First-principles data

Within LAK on r2SCAN geometries, a Zn atom (bonded to 4 O; 2.79 Å from the defect) at an O vacancy holding one H (charge -1; as H on metal; the missing O was bonded to 1 In and 3 Zn; nearest metals Zn at 1.9 Å, Zn at 2.0 Å, Zn at 2.1 Å, In at 2.1 Å and Zn at 3.0 Å) in amorphous In-Zn-O with In:Zn = 1:3 (remark: such values missed their lab check; a learned potential made the glass; it may ionize in a larger cell; metals trap two of the electrons, and in HSE06 such forms are almost never as stable as charge +1) is found to have a quadrupole coupling C_Q of ⁶⁷Zn of 30.7 MHz.
A Zn atom (bonded to 4 O; 3.58 Å from the defect) at an O vacancy holding one H (charge -1; as H on metal; the missing O was bonded to 1 In and 2 Zn; nearest metals Zn at 1.9 Å, Zn at 2.2 Å, In at 2.4 Å, In at 2.8 Å and Zn at 3.1 Å) in amorphous 2:1:3 indium-gallium-zinc oxide was studied in LAK on r2SCAN geometries (remark: such values missed their lab check; a learned potential made the glass; it may ionize in a larger cell; metals trap two of the electrons, and in HSE06 such forms are almost never as stable as charge +1), where its quadrupole coupling C_Q of ⁶⁷Zn equals -24.4 MHz.
Within LAK on r2SCAN geometries, a Zn atom (bonded to 4 O at 1.92 to 2.02 Å) in amorphous InGaZnO4 of low density (4.75 g/cm³) (defect-free, quenched sample 5) (remark: such values missed their lab check; a learned potential made the glass) is found to have a quadrupole coupling C_Q of ⁶⁷Zn of -5.9 MHz.
Within LAK on r2SCAN geometries, a Zn atom (bonded to 4 O at 1.92 to 2.02 Å) in amorphous In-Zn-O with In:Zn = 1:2 (melt-quench model no. 1, without defects) (remark: such values missed their lab check; a learned potential made the glass) is found to have a quadrupole coupling C_Q of ⁶⁷Zn of 30.0 MHz.
Within r2SCAN, a Zn atom (bonded to 4 O at 1.95 to 2.05 Å) in amorphous In-Zn oxide (In:Zn = 1:1) (defect-free, quenched sample 2) (remark: such values missed their lab check; a learned potential made the glass) is found to have a quadrupole coupling C_Q of ⁶⁷Zn of 26.6 MHz and a field-gradient asymmetry η of 0.47.
Within r2SCAN, a Zn atom (bonded to 4 O; 2.39 Å from the defect) at interstitial H (charge -1; as a hydroxyl; nearest metals In at 2.3 Å, Zn at 2.4 Å, Zn at 2.5 Å, Zn at 2.5 Å and Zn at 2.6 Å) in amorphous In-Zn-O with In:Zn = 1:5 (remark: such values missed their lab check; a learned potential made the glass; metals trap two of the electrons, and in HSE06 such forms are almost never as stable as charge +1) is found to have a quadrupole coupling C_Q of ⁶⁷Zn of -16.9 MHz and a field-gradient asymmetry η of 0.18.
A Zn atom (bonded to 4 O; 3.91 Å from the defect) at interstitial H (charge -1; as H on metal; nearest metals Zn at 1.7 Å, Zn at 1.7 Å, Zn at 2.8 Å, Ga at 2.8 Å and Zn at 3.1 Å) in amorphous Ga-Zn-O with Ga:Zn = 1:2 was studied in HSE06 on r2SCAN geometries (remark: such values missed their lab check; a learned potential made the glass; usually not the lowest form at this charge), where its quadrupole coupling C_Q of ⁶⁷Zn equals 28.9 MHz.
Within LAK on r2SCAN geometries, a Zn atom (bonded to 5 O at 2.00 to 2.21 Å) in amorphous 1:3:6 indium-gallium-zinc oxide (melt-quench model no. 1, without defects) (remark: such values missed their lab check; a learned potential made the glass; the sign means little, as η is near 1) is found to have a quadrupole coupling C_Q of ⁶⁷Zn of -19.4 MHz.
Within r2SCAN, a Zn atom (bonded to 4 O at 1.88 to 1.99 Å) in amorphous 1:1:4 indium-gallium-zinc oxide (melt-quench model no. 4, without defects) (remark: such values missed their lab check; a learned potential made the glass) is found to have a quadrupole coupling C_Q of ⁶⁷Zn of 14.1 MHz and a field-gradient asymmetry η of 0.52.
A Zn atom (bonded to 4 O at 1.93 to 2.02 Å) in amorphous 1:3:2 indium-gallium-zinc oxide (melt-quench model no. 7, without defects) was studied in HSE06 on r2SCAN geometries (remark: such values missed their lab check; a learned potential made the glass), where its quadrupole coupling C_Q of ⁶⁷Zn equals 23.1 MHz.
Within HSE06 on r2SCAN geometries, a Zn atom (bonded to 4 O; 3.78 Å from the defect) at an O vacancy holding one H (charge +1; as H on metal; the missing O was bonded to 2 In and 2 Zn; nearest metals Zn at 2.0 Å, In at 2.3 Å, Zn at 2.4 Å, In at 2.5 Å and Zn at 2.9 Å) in amorphous 5:1:6 indium-gallium-zinc oxide (remark: such values missed their lab check; a learned potential made the glass) is found to have a quadrupole coupling C_Q of ⁶⁷Zn of -10.6 MHz.
A Zn atom (bonded to 5 O; 3.33 Å from the defect) at interstitial H (charge +1; as a hydroxyl; nearest metals Zn at 2.5 Å, Zn at 2.7 Å, Ga at 2.8 Å, In at 2.8 Å and In at 2.9 Å) in amorphous In-Ga-Zn oxide (In:Ga:Zn = 2:2:1) was studied in LAK on r2SCAN geometries (remark: such values missed their lab check; a learned potential made the glass), where its quadrupole coupling C_Q of ⁶⁷Zn equals -20.0 MHz.
Within LAK on r2SCAN geometries, a Zn atom (bonded to 5 O; 2.64 Å from the defect) at interstitial H (charge +1; as a hydroxyl; nearest metals Zn at 2.3 Å, In at 2.6 Å, In at 2.6 Å, Zn at 2.6 Å and In at 3.0 Å) in amorphous 4:2:3 indium-gallium-zinc oxide (remark: such values missed their lab check; a learned potential made the glass; the structure isn't a minimum in HSE06; includes a lasting rearrangement of the glass) is found to have a quadrupole coupling C_Q of ⁶⁷Zn of 24.8 MHz.
A Zn atom (bonded to 4 O; 3.48 Å from the defect) at an O vacancy holding one H (charge +1; as H on metal; the missing O was bonded to 3 In; nearest metals In at 2.1 Å, In at 2.1 Å, In at 2.6 Å, In at 3.3 Å and Zn at 3.5 Å) in amorphous 2:1:2 indium-gallium-zinc oxide was studied in r2SCAN (remark: such values missed their lab check; a learned potential made the glass), where its quadrupole coupling C_Q of ⁶⁷Zn equals 24.0 MHz and its field-gradient asymmetry η equals 0.81.
A Zn atom (bonded to 4 O; 2.60 Å from the defect) at interstitial H (charge +1; as a hydroxyl; nearest metals Zn at 2.3 Å, Zn at 2.6 Å, Zn at 2.6 Å, In at 2.7 Å and In at 2.8 Å) in amorphous 1:1:2 indium-gallium-zinc oxide was studied in HSE06 on r2SCAN geometries (remark: such values missed their lab check; a learned potential made the glass), where its quadrupole coupling C_Q of ⁶⁷Zn equals -26.2 MHz.
A Zn atom (bonded to 4 O at 1.95 to 2.04 Å) in amorphous 3:1:2 indium-gallium-zinc oxide (melt-quench model no. 1, without defects) was studied in r2SCAN (remark: such values missed their lab check; a learned potential made the glass), where its quadrupole coupling C_Q of ⁶⁷Zn equals -15.2 MHz and its field-gradient asymmetry η equals 0.70.
Within HSE06 on r2SCAN geometries, a Zn atom (bonded to 4 O; 3.82 Å from the defect) at an O vacancy (charge 0; the missing O was bonded to 1 In, 2 Ga and 1 Zn; nearest metals In at 1.4 Å, Ga at 1.8 Å, Zn at 2.5 Å, Ga at 2.5 Å and Ga at 3.5 Å) in amorphous In-Ga-Zn oxide (In:Ga:Zn = 1:2:1) (remark: such values missed their lab check; a learned potential made the glass) is found to have a quadrupole coupling C_Q of ⁶⁷Zn of -22.8 MHz.